compound  symmetry  system  method  remark  result
MgSc4Zr intermetallic  P4/mmm  lutetium on the scandium site (next to 8 Sc and 4 Zr), 1/16 substitution  DFT-PBEsol  -  N(E) within ~0.4 eV of EF 1.435 states/eV per atom
tungsten nitride W2N  P6_3/mmc  neutral vacant tungsten site, calculated in a cell of 24 atoms  DFT-HSE06  -  N(E) within ~0.4 eV of EF 0.401 states/eV per atom
strontium magnesium antimonide Sr2MgSb2  Cmc2_1  -  DFT-PBEsol  -  average electron effective mass 0.27 m0
francium indium oxide FrInO2  I-42d  -  MS-PBEl  -  average electron effective mass 0.28 m0
Ag2SiSe3  P21/c  -  DFT (LDA)  -  calculated max. energy gap near EF 0.492 eV; calculated energy separation between the highest filled and lowest empty states 0.492 eV
CsSiP2O7F  P2_1  germanium on the phosphorus site (site 2 of 2), 1/8 substitution  DFT-HSE06  -  calculated max. energy gap near EF 4.820 eV; calculated energy separation between the highest filled and lowest empty states 1.905 eV; net spin magnetic moment per cell 1 μB; maximum spin magnetic moment on a single atom 0.780 μB
Ni4Pd2InSn intermetallic  Amm2  -  DFT-r2SCAN  -  ΔHf -0.2 eV per atom
barium zirconium oxide BaZrO3  I4/mcm  cobalt on the zirconium site, 1/6 substitution  DFT-r2SCAN  -  lattice parameter a 5.902 Å; c lattice constant 8.310 Å; mean distance between the dopant and its 6 nearest neighbours 2.013 Å; ΔV_atom/V_atom -2.658 %
cadmium mercury zinc selenide Cd2HgZnSe4  Amm2  neutral vacant selenium site (next to 2 Cd and 2 Zn), calculated in a cell of 32 atoms  DFT-r2SCAN  -  average nearest-neighbor outward relaxation at the defect site -0.003 Å; max. displacement of host atoms 0.710 Å
potassium indium chloride K4InCl5  I4/m  -  vdW-DF2  -  average electron effective mass 0.66 m0
InVCGe  -  atomically thin sheet  DFT-PBEsol  doubtful  work function Φ 3.9 eV
γ-Ti3O5  -  bismuth on the titanium site (site 1 of 2), 1/12 substitution  DFT-r2SCAN  -  energy of substitution 5.9 eV